{"compound": "Mo6AlGe", "space_group": "Pm-3", "method": "DFT-r2SCAN", "4d orbital population per Mo atom (occupied states)": 5.3, "normalized first moment of the occupied Mo 4d projected density of states about E_F [eV]": -2.87, "3p orbital population per Al atom (occupied states)": 2.2, "normalized first moment of the occupied Al 3p projected density of states about E_F [eV]": -3.37, "4s orbital population per Ge atom (occupied states)": 1.2, "normalized first moment of the occupied Ge 4s projected density of states about E_F [eV]": -10.22}
{"compound": "Y₂ScIn", "space_group": "Imm2", "method": "DFT-r2SCAN", "5p orbital population per In atom (occupied states)": 2.5, "normalized first moment of the occupied In 5p projected density of states about E_F [eV]": -1.93}